reaction Ru(CH3C(CH2)C(CH2)CH2)(CO)3* → Ru(CO)3* + CH3C(CH2)C(CH2)CH2* on Ru/Si-terminated CsCl-type RuSi(110) by harmonic transition-state theory on optB88-vdW//rev-vdW-DF2 (remark: the same calculation in rev-vdW-DF2 missed its lab check on barriers) → base-10 logarithm of the forward reaction rate constant in s⁻¹ at 200 °C 6.9, base-10 logarithm of the forward reaction rate constant in s⁻¹ at 300 °C 8.1, base-10 logarithm of the forward reaction rate constant in s⁻¹ at 400 °C 9.0, 300 °C reverse rate constant per site at unit coverages, log10(k/s⁻¹) 6.4
surface decomposition of C2H2* to CHC* + H* on the Si termination of Mo3Si(110) by harmonic transition-state theory on rev-vdW-DF2 (remark: this method missed its lab check on barriers) → base-10 logarithm of the forward reaction rate constant in s⁻¹ at 200 °C 5.9, base-10 logarithm of the forward reaction rate constant in s⁻¹ at 300 °C 7.2, base-10 logarithm of the forward reaction rate constant in s⁻¹ at 400 °C 8.1, 300 °C reverse rate constant per site at unit coverages, log10(k/s⁻¹) 11.1, log10 of the reactive sticking coefficient at 300 °C 0.0